Simulation summary

- a-In-Ga-O (cation ratio In:Ga = 1:1), O atom (bonded to 3 In and 1 Ga; 2.94 Å from the defect) at interstitial H (charge -1; as a hydroxyl; nearest metals Ga at 2.5 Å, In at 2.6 Å, Ga at 2.8 Å, In at 3.2 Å and In at 3.3 Å): LAK on r2SCAN geometries (remark: such values missed their lab check; a learned potential made the glass; metals trap two of the electrons, and in HSE06 such forms are almost never as stable as charge +1) ¹⁷O quadrupole coupling C_Q (eQV_zz/h) -2.17 MHz
- a Ga dangling bond (backed by three N) near the interface of Al2O3 on Al0.25Ga0.75N(0001), 0.9 Å into the Al0.25Ga0.75N from interface 1, the Ga face, (0001), of Al0.25Ga0.75N against Al2O3, total charge +1, reaction: Ga-H + H on an anion → bare Ga + H2: HISS + transition-state theory with a kT/h prefactor (remark: one path at one site in one model; not checked against measurements) log10 k_r (s⁻¹, ZPE-corrected, T = 125 °C) 9.5, log10 k_r (s⁻¹, ZPE-corrected, T = 400 °C) 11.1
- wurtzite AlN, point defect Cr_{Al}: HSE06 (remark: this method missed its lab check) lowest stable net charge -2 e
- NiAl(110) surface carrying 17.3 adsorbed hydrogen atoms per nm², with no adsorbates beforehand, 0.92 nm² supercell: RPBE//r2SCAN+rVV10 (remark: r2SCAN+rVV10 missed its lab check on level shifts) Φ 4.33 eV, work function change upon surface modification -0.29 eV
- Si(100)-(2×1), with one H on each dimer atom, tetrakis(dimethylamido)molybdenum adsorbed, 1.18 nm² cell: transition-state theory on HSE06-D3(BJ)//r2SCAN+rVV10 (remark: not checked against measurements; an electron probably moves on adsorption) Arrhenius desorption activation energy of the intact molecule at 250 °C 0.72 eV, log10(k_des/s⁻¹) for molecular desorption at 150 °C 9.6, log10(k_des/s⁻¹) for molecular desorption at 250 °C 11.3, log10(k_des/s⁻¹) for molecular desorption at 350 °C 12.4, log10(k_des/s⁻¹) for molecular desorption at 450 °C 13.1
- isolated ZnO(0001) slab of 4 cation planes built from the P6_3mc wurtzite phase, 2×2 surface unit cell (36 Å²) with 2 each of OH⁻ and H⁺ adsorbed on the positive and negative sides, respectively: r2SCAN+rVV10 (remark: not checked against measurements) surface stress along the 6.46 Å cell edge (tensile positive) 0.98 N/m, diagonal component of the surface stress tensor perpendicular to the 6.46 Å lattice vector (tension taken as positive) 0.81 N/m, shear surface stress along the 6.46 Å cell edge (absolute value) 0.03 N/m
- interstitial H in amorphous In-Ga-Zn oxide (In:Ga:Zn = 1:3:2), mean over sites: HSE06 (remark: a learned potential made the glass; not checked against measurements; the RPA puts such levels lower in energy; some of its traps are shallow in r2SCAN, and may ionise in a larger cell) (+/-) transition level below the conduction band -0.40 eV, CTL (+1/-1) depth from the CBM, including any downhill hop at each charge -0.42 eV
- the gas-phase reaction SiMe(OMe)3 + H2O → Si(OH)(OMe)3 + CH4: ωB97M-V//PBE0-D3(BJ) enthalpy change of the reaction at 298 K -110.3 kJ/mol, ΔG_r at 298 K and 1 bar -106 kJ/mol, ΔG_r at 500 K and 1 bar -103 kJ/mol, ΔG_r at 700 K and 1 bar -100 kJ/mol
- 180° ferroelectric domain wall lying in the (11-20) plane of wurtzite Al0.583In0.417N, armchair inversion domain wall, one random 240-site supercell: LDA on r2SCAN+rVV10 geometries (remark: not checked against measurements) E_DW 279 mJ/m², mean E_b for domain wall motion by one step, wall kept flat 305 mJ/m²
- reaction Rh(acac)(CO)2* → Rh(acac)(CO)* + CO* on Rh(111) precovered with 10.2 O per nm², 1.57 nm² cell, acac: acetylacetonate: optB88-vdW//rev-vdW-DF2 (remark: the same calculation in rev-vdW-DF2 missed its lab check on clean surfaces' barriers; any barrier to entering the layer is left out; DFT didn't follow the whole path) transition-state energy relative to the gas-phase reactant -0.97 eV
- clean Ti-terminated TiN(111) surface with an adsorbed Ni_6 cluster, most stable structure located, not reacted with the substrate: RPBE (remark: the same calculation in r2SCAN+rVV10 missed its lab check; the program warned about an electronic state; the slab's magnetism may be an artefact) E_b/n relative to isolated adatoms (positive = attractive) 0.27 eV, adatom detachment energy (one atom, final state an isolated adatom) 0.53 eV
- amorphous InGaZnO4 quenched at 3 K/ps, Ga atom (bonded to 5 O; 3.75 Å from the defect) at an O vacancy (charge 0; the missing O was bonded to 2 Ga and 2 Zn; nearest metals Ga at 1.5 Å, Zn at 1.8 Å, Zn at 1.9 Å, Ga at 2.4 Å and Zn at 3.5 Å): LAK on r2SCAN geometries (remark: such values missed their lab check; a learned potential made the glass; the sign means little, as η is near 1) ⁷¹Ga C_Q 9.2 MHz
- amorphous In-Ga oxide (In:Ga = 3:1), In atom (bonded to 6 O; 3.81 Å from the defect) at an O vacancy (charge +2; the missing O was bonded to 3 In and 1 Ga; nearest metals In at 2.4 Å, In at 2.4 Å, In at 2.7 Å, Ga at 3.0 Å and Ga at 3.5 Å): r2SCAN (remark: such values missed their lab check, which had only other elements; a learned potential made the glass; includes a lasting rearrangement of the glass; the sign means little, as η is near 1) C_Q(¹¹⁵In) 149 MHz, EFG asymmetry parameter η 0.98
- reaction CrOF(g) + e⁻ → CrF⁺(g) + O(g) + 2e⁻: r2SCAN-D4//ωB97X-D3(BJ) (remark: not checked against measurements) 0 K thermochemical threshold energy 13.73 eV
- bare TiN(100) compared with a-Si3N4 terminated by 4.3 NH2 and 4.3 NH groups per nm², initial uptake of bis(ethylcyclopentadienyl)ruthenium after the inhibitor benzotriazole (100 Pa; a layer with a one-molecule gap in each cell wherever it stays), precursor partial pressure 10 Pa: transition-state theory on r2SCAN+rVV10 (no better than guessing on published processes) (remark: this method missed its lab check on sticking probabilities; first steps on ideal surfaces, not a film's selectivity; one patch of a glass that a learned potential made; the slab has a lower form; this approach missed its lab check on selectivity; uptake on TiN(100) may be too low) decimal log of the ratio of uptake rates on TiN(100) and on Si3N4 at 150 °C -11.6, decimal log of the ratio of uptake rates on TiN(100) and on Si3N4 at 250 °C -9.3, decimal log of the ratio of uptake rates on TiN(100) and on Si3N4 at 350 °C -7.7
- gas-phase oxidative addition RhCp + NH3 → RhH(NH2)Cp: r2SCAN-D4//ωB97X-D3(BJ) (remark: the same calculation in ωB97M-V missed its lab check on activation energies) H(TS) − H(separated reactants) at 298 K on the singlet (S = 0) surface -15.2 kJ/mol
- a-In-Zn-O (cation ratio In:Zn = 1:5), O atom (neighbours Zn at 1.98 Å (which has 3 O), Zn at 2.01 Å (4 O), In at 2.11 Å (4 O), Zn at 2.14 Å (5 O); 2.71 Å from the defect) at an O vacancy (charge +1; the missing O was bonded to 1 In and 4 Zn; nearest metals Zn at 2.0 Å, Zn at 2.0 Å, Zn at 2.0 Å, In at 2.5 Å and Zn at 2.7 Å): LAK on r2SCAN geometries (remark: a learned potential made the glass; it may ionize in a larger cell; this form is never the stable one in HSE06) s-orbital spin population in the atom's PAW sphere 0.002 electrons, on-site p spin magnetisation within the PAW radius 0.037 electrons
- gaseous IrCp(cod), name: (1,5-cyclooctadiene)(cyclopentadienyl)iridium: PBE0-D3(BJ)//ωB97X-D3(BJ) (remark: not checked against measurements) vertical ionization potential 7.07 eV, first adiabatic ionization energy 6.65 eV
- amorphous HfO2 with 6.7 OH per 100 Å² of surface, reaction O-H* + HfCp2Cl2 → O-Hf(C5H5)Cl2* + CpH (HfCp2Cl2 = dichlorobis(cyclopentadienyl)hafnium) at a full inhibitor layer of acetylacetone (enol) (bound by Hacac + OH* → C5H7O2* + H2O; 3.3 per nm²), cell footprint 1.19 nm², gas pressure set to 10 Pa: transition-state theory on r2SCAN+rVV10 (remark: not checked against measurements; from a constrained structure, not a true saddle; one patch of a glass that a learned potential made; with estimated vibrations) log10 of the prefactor of the reaction from the adsorbed state in s⁻¹ at 250 °C 11.6, log10 of the rate constant from the adsorbed state in s⁻¹ at 250 °C -26.3
- bare (001) face of TiSi2 in the C54 structure (Strukturbericht notation), tricarbonyl(trimethylenemethane)ruthenium adsorbed on a full inhibitor layer of butanal (bound by butanal → C4H7O* + H*; 3.8 per nm²), less one molecule per cell,, cell footprint 1.57 nm², gas pressure set to 10 Pa: transition-state theory on optB88-vdW//r2SCAN+rVV10 (remark: not checked against measurements; the inhibitors move aside, over an unknown barrier; the slab has a lower form; with estimated vibrations) log₁₀ of the equilibrium fractional surface coverage of the undissociated molecule at 250 °C, reactions excluded -5.0
- HfZrO4 [Pc, No. 7], N_{O}–C_{O} pair, alloy with ordered site occupancies, energetically preferred defect structure taken separately for each charge: HSE06 (remark: not checked against measurements) minimum principal component of the elastic dipole tensor, charge state +1, Fermi level at the valence band maximum (positive for expansion) -6.4 eV, intermediate principal value of the elastic dipole tensor (positive = expansive) for charge state +1, Fermi level at the VBM 11.0 eV, highest principal component of the elastic dipole tensor, P_max (charge state +1, Fermi level at the valence band maximum, positive for expansion of the host) 19.2 eV
- amorphous In-Zn oxide (In:Zn = 5:1), O atom (bonded to 3 In and 1 Zn; 3.61 Å from the defect) at an O vacancy holding two H (charge 0; as two H on metals; the missing O was bonded to 3 In; nearest metals In at 2.0 Å, In at 2.1 Å, In at 2.3 Å, In at 2.8 Å and In at 3.3 Å): r2SCAN (remark: such values missed their lab check; a learned potential made the glass) ¹⁷O quadrupole coupling C_Q (eQV_zz/h) -0.95 MHz, EFG asymmetry parameter η 0.46
- europium-doped HfO2 in the polar Pca2_1 phase, Eu on 6.25% of cation sites with compensating V_O on 1.56% of O sites, zero stress, single Hf30Eu2O63 SQS, single domain, axis 1 ∥ long axis, axis 3 ∥ P (fluorite reference): PBEsol (remark: not checked against measurements) stiffness coefficient C44 85 GPa, stiffness coefficient C55 79 GPa, stiffness coefficient C66 116 GPa
- amorphous SiO2 with 4.1 OH per nm², reaction O-[C5H15N2Si]* + Hf(NMe2)4 → O-Hf(NMe2)3* + [C5H15N2Si]NMe2 (Hf(NMe2)4 = tetrakis(dimethylamido)hafnium) at a full inhibitor layer of tris(dimethylamino)(methyl)silane (bound by SiMe(NMe2)3 + H* → SiC5H15N2* + C2H7N; 1.4 per nm²), 1.45 nm² cell: r2SCAN+rVV10 (remark: not checked against measurements; from a constrained structure, not a true saddle; one patch of a glass that a learned potential made; the slab has a lower form; the true top may be higher) transition-state energy referenced to the reactants at infinite separation 0.48 eV, activation energy from the adsorbed state 1.43 eV
- p-OSG (SiCOH) with 2 CH3 per 3 Si (cell composition Si27C18O45H54), reaction Si-O + HF → Si-F + H-O of one molecule with one Si-O bond, before reaction, with the molecule sitting by one 1.62 Å bond taken as typical, where the attacked silicon bonds to 3 O and 1 C and the departing oxygen bridges 2 Si at 139°: r2SCAN+rVV10 (remark: the glass is a bond-switching model) Si–O distance (attacked atom to leaving atom) 1.62 Å, distance from the molecule-derived F to the attacked Si site 3.66 Å, F(molecule)–H(transferred) distance 0.95 Å, interatomic distance between the departing O and the migrating H 2.75 Å
- single V adatom on a free-standing pristine 1H-MoSe2 monolayer: r2SCAN+rVV10 (remark: not checked against measurements; the top is a crossing of two electronic states; assumes that the spin changes freely) through-plane migration barrier across the sheet from the deepest site 1.50 eV
- Si2H6 surface species on ScSi(010) with Sc and Si in the topmost layer (axis lengths c < a < b): rev-vdW-DF2 minimum adsorbate–surface H–Sc distance 2.00 Å, minimum adsorbate–surface Si–Sc distance 2.75 Å, longest Si–H bond in the adsorbed species 1.72 Å, length of the Si–Si bond in the adsorbed state 2.36 Å
- B2 ScPd, relaxed using the r2SCAN functional: r2SCAN + SOC + Boltzmann transport with a constant mean free path (remark: the same calculation in r2SCAN missed its lab check) low-field Hall coefficient R_0 at T = 295 K -0.422 ×10⁻¹⁰ m³/C
- bare W(110) slab, Cl atom (in Cl3MoO; bonded to Mo, and to W of the surface) of the adsorbed product of the step MoOCl4 → MoOCl3* + Cl*, θ = 0.88 nm⁻²: r2SCAN on r2SCAN+rVV10 geometries (remark: not fully relaxed in its magnetic state; the product may have lower forms) Cl Bader charge (ground state) -0.65 e, Bader charge of Cl with the core hole (hole charge included) -0.06 e, adsorbate Bader electron gain in the core-hole state (overstates charge transfer) 0.64
- β-Si3N4, point defect Zn_{Si}, charge -1, spin 1/2, about Cs symmetry, nucleus: Si with 4 N at 1.72 to 1.74 Å, 1.74 Å from the atom with the most spin, mean of 2 alike: HSE06 atomic spin population (Voronoi partitioning) 0.005 electrons, s-orbital spin population in the atom's PAW sphere -0.003 electrons, spin-up minus spin-down p occupation in the atom's PAW sphere -0.006 electrons, d-projected spin magnetization within the atom's PAW sphere 0.007 electrons
- GaAl7N8 [Cm, No. 8], point defect Zn_{Ga}, chemically ordered alloy: DD-RSH-CAM (remark: a lower state may be missing; a further charge may be stable; this method missed its lab check) highest stable defect charge state 1 e, lowest stable net charge -1 e
- bare Co(0001), reaction HfCl4 → HfCl3* + Cl* at a full inhibitor layer of acetic acid (bound by AcOH → C2H3O2* + ½ H2; 6.8 per nm²), 1.47 nm² cell: optB88-vdW//r2SCAN+rVV10 (remark: not checked against measurements; from a constrained structure, not a true saddle; the inhibitors move aside, over an unknown barrier; the top may be a constrained point on the way into the layer) transition-state energy referenced to the reactants at infinite separation -0.47 eV, transition-state destabilization by the inhibitor (positive if raised), inhibited minus uninhibited surface at their respective best sites 1.29 eV